Simulation summary

According to PBEsol, triclinic Ag2InAlSeS3 in P1, triclinic has an enthalpy of formation of -0.57 eV/atom.

At the HISS level, ZrNb2N3 in P4/nmm shows a near-Fermi-level density of states (DOS, window half-width ≈ 0.4 eV) of 0.302 states/eV per atom.